We ran DFT-r2SCAN on URu2Rh (P4/mmm) and found that its electronic DOS at the Fermi energy is 0.69 per eV per atom.
When YSc$_{2}$Zn$_{2}$ (P4/mbm) is calculated with DFT-r2SCAN, the average Bader volume of Y is 21.5 Å^3, the average Bader volume of Sc is 14.2 Å^3 and the average Bader volume of Zn is 29.4 Å^3.
When ZnInGaO4 (R3m) is calculated with r2SCAN shifted to the HSE06 gap, the refractive index perpendicular to the c axis at 589 nm is 1.97 and the refractive index along the c axis at 589 nm is 1.96.
When Zr$_{3}$AuO (Cmcm) is calculated with DFT-r2SCAN, the mean Bader effective charge Q$_{B}$ of Zr is 1.26 e, the mean Bader effective charge Q$_{B}$ of Au is -2.27 e and the mean Bader effective charge Q$_{B}$ of O is -1.52 e.
We ran DFT-r2SCAN on Sr$_{2}$MgWO$_{6}$ (P2$_{1}$/c) and found that its effective mass of electrons is 1.40 m₀.
We ran DFT-r2SCAN on ScZrFe$_{2}$ (Fm$\bar{3}$m) and found that its largest magnetic moment from the spin density integrated over an atomic sphere is 2.14 μ_B.
We ran DFT-r2SCAN on Sc$_{3}$RuAl$_{2}$ (P4/mmm) and found that its Sc-3d N(E$_{F}$) per eV per Sc atom is 0.41, its Ru-4d N(E$_{F}$) per eV per Ru atom is 0.13 and its Al-3p N(E$_{F}$) per eV per Al atom is 0.17.
We ran r2SCAN+rVV10 on La3HfSb5 (P63/mcm) and found that its average Bader volume of La is 22.9 Å^3, its average Bader volume of Hf is 16.0 Å^3 and its average Bader volume of Sb is 34.0 Å^3.
When Rb$_{2}$NaPaTe$_{4}$ (P2/m) is calculated with r2SCAN+rVV10 shifted to the HSE06 gap, the calculated energy difference ΔE (absorption onset minus band gap) is 0.20 eV, the energy at which direct absorption first reaches 10 per micrometre is 2.06 eV, the 589 nm absorption coefficient due to k-conserving transitions is 9.5 per μm and the ideal solar cell efficiency η (thickness L = 0.5 μm, direct absorption) is 23.5 %.
When PtSnS (P2$_{1}$3) is calculated with DFT-r2SCAN, the volume is 19.5 Å3/atom.
We ran r2SCAN+rVV10 shifted to the HSE06 gap on C$_{26}$H$_{24}$Cl$_{2}$N$_{8}$NiO$_{10}$S$_{2}$ (P$\bar{1}$) and found that its energy at which direct absorption first reaches 1 per micrometre is 3.93 eV, its calculated energy difference ΔE (absorption onset minus band gap) is 0.43 eV, its energy at which direct absorption first reaches 10 per micrometre is 4.04 eV, its 589 nm absorption coefficient due to k-conserving transitions is 0.00 per μm and its ideal solar cell efficiency η (thickness L = 0.5 μm, direct absorption) is 0.1 %.
We ran DFT-r2SCAN on Sc$_{4}$RhAl (F$\bar{4}$3m) and found that its σ$_{abs}$/V for a small spherical nanoparticle in water at λ = 400–700 nm is 18 μm²/μm³ and its σ$_{abs}$/V for a small spherical nanoparticle in water at λ = 700–1350 nm is 5.2 μm²/μm³.
We ran r2SCAN + SOC on BaSrAg2As2 (P-3m1) and found that its valence-band spin-splitting energy is 0.00 meV, its VB spin-splitting coefficient α is 0.00 eV Å, its spin-splitting energy ΔE (CB) is 0.00 meV and its conduction band spin splitting parameter α$_{c}$ is 0.00 eV Å.
When CaRh$_{2}$O$_{4}$ (Pnma) is calculated with DFT-r2SCAN, the average Bader volume of Ca is 10.7 Å^3, the average Bader volume of Rh is 11.9 Å^3 and the average Bader volume of O is 10.3 Å^3.
We ran DFT-r2SCAN on Ba2Rh3PdSb4 (P-4m2) and found that its Fermi-level density of states g(E$_{F}$) in the presence of SOC is 0.57 per eV per atom.
We ran DFT-r2SCAN on ScMgZrPd (P4mm) and found that its reflectivity at 450 nm is 60 %, its reflectivity at 550 nm is 57 %, its reflectivity at 633 nm is 62 % and its reflectivity at 650 nm is 64 %.
We ran DFT-r2SCAN on KErMo$_{2}$O$_{8}$ (Pbcn) and found that its elastic constant C$_{44}$ is 17.5 GPa, its elastic constant C$_{55}$ is 22.7 GPa and its elastic constant C$_{66}$ is 11.9 GPa.
When Lu$_{2}$Ni$_{17}$ (P6$_{3}$/mmc) is calculated with DFT-r2SCAN, the E$_{form}$ is -0.18 eV/atom.
We ran DFT-r2SCAN on Mg$_{3}$Rh$_{4}$Si (I4/mmm) and found that its electronic DOS at the Fermi energy is 0.31 per eV per atom.
When PtGe (C2/m) is calculated with DFT-r2SCAN, the unscreened plasma energy of the conduction electrons is 5.53 eV, the smallest eigenvalue of the unscreened plasma frequency tensor is 3.68 eV, the energy of the lowest plasmon mode is 18.37 eV, the plasmonic quality factor −ε$_{1}$/ε$_{2}$ at 633 nm is 0.21, the opaque-surface solar absorptance α$_{sol}$ is 38 % and the luminous transmittance of a 10 nm thick film is 25 %.
We ran DFT-r2SCAN on the 119Sn Mössbauer spectrum of YFeSn3 (Amm2) and found that its mean isomer shift δ with respect to CaSnO$_{3}$ or SnO$_{2}$ is 2.11 mm/s.
When Cu$_{3}$Cr$_{4}$S$_{8}$ (R3m) is calculated with DFT-r2SCAN, the minimum Cu–S interatomic distance is 2.19 Å and the minimum Cr–S interatomic distance is 2.34 Å.
We ran DFT-r2SCAN on VAl$_{10}$ (Fd$\bar{3}$m) and found that its E$_{form}$ is -0.10 eV/atom.
When Sr$_{2}$Cu$_{3}$Sn$_{5}$ (Ibam) is calculated with DFT-r2SCAN, the ρλ figure of merit along the worst transport axis is 35.8 ×10⁻¹⁶ Ω m².
When K2Co2PdO6 (C2/m) is calculated with r2SCAN+U, the conduction-band density-of-states effective mass is 7.2 m₀, the effective conduction band density of states (300 K) is 4.9e+20 cm^-3, the splitting between the lowest and second-lowest conduction bands is 0.02 eV, the hole mass is 3.6 m₀, the valence-band density-of-states effective mass is 11 m₀ and the valence band effective density of states N$_{v}$ at room temperature is 8.9e+20 cm^-3.
When YSc$_{3}$(BO$_{3}$)$_{4}$ (R32) is calculated with DFT-r2SCAN, the bulk modulus divided by modulus of rigidity is 3.07, the longitudinal speed of sound is 8.20 km/s, the transverse sound velocity is 3.91 km/s, the mean sound velocity v$_{m}$ is 4.40 km/s, the T$_{Debye}$ is 593 K and the lower limit of lattice thermal conductivity is 1.8 W/m-K.
When GeTe$_{2}$F$_{12}$ (Pnnm) is calculated with DFT-r2SCAN, the elastic constant C$_{11}$ is 17.4 GPa, the elastic constant C$_{12}$ is 22.1 GPa, the elastic constant C$_{13}$ is 16.3 GPa, the elastic constant C$_{22}$ is 42.4 GPa, the elastic constant C$_{23}$ is 34.8 GPa and the elastic constant C$_{33}$ is 44.7 GPa.
We ran DFT-r2SCAN on Fr$_{2}$NaCdF$_{6}$ (Fm$\bar{3}$m) and found that its mean Bader effective charge Q$_{B}$ of Fr is 0.94 e, its mean Bader effective charge Q$_{B}$ of Na is 0.91 e, its mean Bader effective charge Q$_{B}$ of Cd is 1.61 e and its mean Bader effective charge Q$_{B}$ of F is -0.73 e.
We ran DFT-r2SCAN on Ho2CrS4 (Pca21) and found that its max. spin moment in a sphere (excl. 4f moments) is 3.42 μ_B, its avg. spin splitting (VBM − 1 eV to VBM) is 0.003 eV, its mean spin splitting ⟨ΔE$_{s}$⟩ of the empty bands (lowest 1 eV) is 0.007 eV and its energy of the lowest competing magnetic order relative to the lowest altermagnetic order is 0.8 meV per magnetic atom.
When C$_{6}$H$_{10}$Cl$_{4}$CuN$_{8}$ (P2$_{1}$/c) is calculated with r2SCAN+rVV10, the number of electrons in occupied 1s states per H atom is 0.7, the VBM-referenced center of mass of the occupied H 1s partial DOS is -6.36 eV, the number of electrons in occupied 3p states per Cl atom is 5.4 and the VBM-referenced center of mass of the occupied Cl 3p partial DOS is -2.34 eV.
When Sc5InGa2 (I4/mcm) is calculated with DFT-r2SCAN, the Drude plasma frequency is 1.90 eV, the root-mean-square Fermi velocity is 2.42 ×10⁵ m/s, the ρ·λ is 34.7 ×10⁻¹⁶ Ω m², the lowest plasma frequency ω$_{p}$ is 1.28 eV, the largest intraband plasma frequency is 2.15 eV and the electrical resistivity times electron mean free path (ρ·λ) for transport along the best axis is 27.5 ×10⁻¹⁶ Ω m².
When LiFeF$_{6}$ (P4$_{2}$nm) is calculated with r2SCAN+U, the average Bader volume of Li is 3.0 Å^3, the average Bader volume of Fe is 5.6 Å^3 and the average Bader volume of F is 13.8 Å^3.